According to VASP (PBE, full mesh), a Si layer (15 µm, 1×10^14 cm^-3 doping) with S–In defect pairs has an energy distance from the last level up to the conduction band of 0.367 eV and a log₁₀ J<sub>d</sub> of -17.7 A/cm².
According to r²SCAN, RbLuMo<sub>2</sub>O<sub>8</sub> (P-3m1) has an E<sub>form</sub> of -2.60 eV/atom.
At the r²SCAN level, CaLaCuO4 (I4mm) shows a max. atomic moment of 0.77 μ_B, a magnetic polarization J of 0.00 T and a min(E<sub>non</sub>-FM) − E<sub>FM</sub> of -151.8 meV per magnetic atom.
According to r²SCAN+rVV10, Mg2C (Fm-3m) has an E<sub>form</sub> of 0.15 eV/atom.
At the Quantum ESPRESSO (PBE, charged gate) level, CN|Ge1Si1Ge2Si1|F at −3% strain with 18×10¹² electrons per cm² shows an electric-field-induced change in E<sub>g</sub> of -58 meV, a gate voltage of -2.01 V and a SiO₂-equivalent thickness of the total gate capacitance of 1.75 nm.
According to r²SCAN+rVV10, Ba<sub>2</sub>CeAs<sub>2</sub>H<sub>2</sub> (R-3m) has a calculated direct band gap of 0.87 eV.
At the DFT code (PBEsol) level, HfO2: the (−111) surface of monoclinic HfO2 with 4 H added and 1 O removed, structure 68fd56 shows an energy change from the start of -1.95 eV.
According to rev-vdW-DF2, Ag<sub>2</sub>PdTiO<sub>6</sub> (C2/m) has a V/N of 13.5 A^3/atom.
At the r²SCAN level, Ni$_2$ErSi$_2$ (P4/nmm) (remark: 4f moments left out) shows a magnetic moment of 0.00 μ_B/atom.
According to r²SCAN, W<sub>5</sub>Zn<sub>2</sub>C<sub>4</sub> (R3m) has a magnetic moment of 0.00 μ_B/atom.
At the r²SCAN level, BaRh<sub>3</sub>AlP<sub>2</sub> (P4/nmm) shows a V/N of 18.1 A^3/atom.
At the evGW0 from PBE level, CaMgS<sub>2</sub> (R-3m) shows a minimum direct band gap (evGW0) of 5.42 eV.